compound  space group  system  functional  remark  E_vac − E_VBM [eV]
LiCrSe2  R-3m  (11-20) surface, 14.6 Å film  r2SCAN+rVV10  -  5.06
RbAg2Cl3  -  (010) thin film, film thickness ~8 Å, plane indexed on the ordered lattice  hybrid DFT (HSE06)  -  6.51
CaHgI2(11-20) surface  R-3m  film thickness 11.0 Å  DFT (r2SCAN)  -  5.65
PbZnTe2  R3m  nanosheet, 2-layer  sX-LDA  doubtful  5.69
Cs2AgNbS4(0 1 0) surface  Fddd  film thickness 14.1 Å  hybrid DFT (HSE06)  -  5.23
NaAgCdSe2(11-20) surface  P3m1  film thickness 8.7 Å  hybrid DFT (HSE06)  -  5.57
RbAgH2Br4(0 1 0) surface  I222  film thickness 4.0 Å  DFT (LDA)  -  6.04
RbK5As2  P3m1  (11-20) surface, 11.5 Å film  DFT (LDA)  -  2.57
lithium hexahydridoplatinate(IV)  Fm-3m  (1 1 1) face, film thickness 11.4 Å  DFT (r2SCAN)  -  6.48
Ga4TeSeS2  Pm  nanosheet, 1-layer-thick film  HSE06+D3  doubtful  5.80
SnPtO4  -  Ge_Sn in a sheet, 16.7% Ge doping  HSEsol  -  8.66
CsYbI3(0 0 1) surface  Pnma  film thickness 16.6 Å  HSEsol  4f levels left out  6.96
Na2CdSiSe4(0 0 1) surface  I-42m  film thickness 9.9 Å  vdW-DF3-opt2  -  5.71
Mg2Cd2Se3Te(11-20) surface  R3m  film thickness 4.3 Å  hybrid DFT (HSE06)  -  6.53
rutile tungsten(IV) oxide(1 0 1) surface  P42/mnm  film thickness 4.7 Å  hybrid DFT (HSE06)  -  4.13
MgPb2I6  C2/m  sheet, 1 layer  rVV10  -  6.25
Hg2SeTe(1 0 0) surface  Pmn21  film thickness 6.7 Å  DFT (PBEsol)  -  5.08
RbSb2(1 1 0) surface  C2/m  film thickness 4.0 Å  HISS  doubtful: the k-mesh, or the interpolation on it, may be too coarse  3.54
In4GaPSb4  Cm  (010) surface, 8.9 Å film  hybrid DFT (HSE06)  -  5.05
Ge2STe  Pmc21  nanosheet, 1-layer-thick film  hybrid DFT (HSE06)  -  4.62
cubic double perovskite barium holmium tantalate(1 1 0) surface  -  film thickness 5.9 Å  hybrid DFT (HSE06)  -  5.89
Ba2MgF6(10-10) surface  P-3m1  film thickness 9.9 Å  DFT (r2SCAN)  -  6.15
Cd2HgSSe2(11-20) surface  P3m1  film thickness 4.3 Å  DFT (r2SCAN)  -  5.89
Sn3S4Se2  -  nanosheet  hybrid DFT (HSE06)  -  6.79
HgZn2S2Se(11-20) surface  P3m1  film thickness 7.9 Å  DFT (r2SCAN)  -  6.05
Cs2PbZn2S4  C2/m  (010) surface, 6.1 Å film  HSE03+SOC  -  3.43
Li2SrAsH(1 0 0) surface  Cmcm  film thickness 8.4 Å  SCAN  -  3.90
BaCdOS(11-20) surface  P63mc  film thickness 6.3 Å  hybrid DFT (HSE06)  -  5.28
Sr2LuNbO6  P21/c  (010) surface, 8.7 Å film  r2SCAN+D3(BJ)  -  5.81
Pt3TeS4Se  -  nanosheet  optB86b-vdW  doubtful  5.60
In2STe2(1 0 0) surface  Imm2  film thickness 8.7 Å  r2SCAN+D4  -  5.70
K2MnH6(1 1 0) surface  Fm-3m  film thickness 5.7 Å  DFT (r2SCAN)  -  5.97